Computed values

Calculations on a Zn atom (bonded to 4 O; 3.91 Å from the defect) at interstitial H (charge -1; as H on metal; nearest metals In at 1.8 Å, Ga at 2.7 Å, Zn at 2.8 Å, Ga at 3.1 Å and In at 3.3 Å) in low-density a-InGaZnO4 (ρ = 4.75 g/cm³) with HSE06 on r2SCAN geometries (remark: such values missed their lab check; a learned potential made the glass; usually not the lowest form at this charge) yield a quadrupole coupling C_Q of ⁶⁷Zn of -29.9 MHz.